GaAlO3 (R-3) by r²SCAN → bulk modulus 245 GPa
Gd2AgO4 (Cmce) by r²SCAN → enthalpy of formation -2.72 eV atom⁻¹
trigonal YbTa₂O₆ (P3̄1m) by r²SCAN → net spin moment 0.00 μB/atom
rhombohedral La₂AuI₂ (R3̄m) by r2SCAN+rVV10 → net spin moment 0.15 μB/atom
monoclinic FeAuF₄ (C2/m) by PBE+U → calculated bandgap energy 1.09 eV
scheelite-type KOsO₄ by r2SCAN+rVV10 → cell volume per atom 16.3 A^3/atom
monoclinic Ra₂SiS₄ (P2₁/m) by the Bethe-Salpeter equation (on r2SCAN's bands) → lowest singlet exciton binding energy from the Bethe–Salpeter equation 0.406 eV, energy separation from S_1 to the first bright excitonic state 75 meV, E(first non-dark singlet) − E(S_1) 0.000 meV, singlet–triplet exchange splitting of the lowest exciton 148.3 meV
hexagonal LaPtSn (P6₃/mmc) by GGA-PBE → mass per unit volume 10.01 g/cm³, ΔE vs. competing phases 91 meV per atom, E_coh 5.29 eV atom⁻¹, DOS(E_F) 0.63 per eV per atom
tetragonal Cs₂KAuO₂ (P4₂/mnm) by r2SCAN+rVV10 → calculated bandgap energy 1.79 eV
Cr3Si11O16Se9 (C2/m) by r2SCAN+rVV10 → mass per unit volume 3.46 g/cm³, ΔE vs. competing phases 35 meV per atom, E_coh 5.54 eV atom⁻¹
monoclinic Ag₃CuF₆ (P2₁/c) by r2SCAN+rVV10 → enthalpy of formation -1.43 eV atom⁻¹
orthorhombic Li₂FeSe₂ (Ibam) by a learned potential, which relaxed it where DFT didn't → MLIP equilibrium volume V_0 18.39 A^3/atom, ML-potential formation energy at its own relaxed geometry -0.962 eV atom⁻¹, ML-potential energy above competing phases at the potential's own optimised structure 36 meV per atom
tetragonal Ba₃Yb₂O₅Te (P4/mmm) by r²SCAN → calculated bandgap energy 0.29 eV
cubic Na3PSe4 (I-43m) by HSEsol → calculated bandgap energy 2.04 eV
monoclinic P₂TeO₇ (Cc) by DD-r2SCANH with spin-orbit coupling → bandgap difference (lowest direct − fundamental, DD-r2SCANH) 0.06 eV
Mg2SiS4 (I-4) by r²SCAN → net spin moment 0.00 μB/atom
tetragonal LiUN₂ (I4₁/amd) by r²SCAN → shear elastic modulus 69 GPa, elastic modulus (E) 181 GPa
tetragonal CsKTe (P4/nmm) by GGA-PBE → cell volume per atom 48.8 A^3/atom
MgMnTi2O6 (R3) by r2SCAN+U → net spin moment 0.00 μB/atom
ZrP2O7 (Pnnm) by r²SCAN → enthalpy of formation -2.84 eV atom⁻¹
orthorhombic Ca₂Co₂Si (Immm) by r²SCAN → enthalpy of formation -0.16 eV atom⁻¹
Mn2NiGe2 (Pnma) by r²SCAN → net spin moment 0.00 μB/atom
ThIrB (P212121) by r²SCAN → net spin moment 0.00 μB/atom
triclinic BiHf₂TaO₈ (P1) by r²SCAN → mass per unit volume 10.37 g/cm³, ΔE vs. competing phases 97 meV per atom, E_coh 6.82 eV atom⁻¹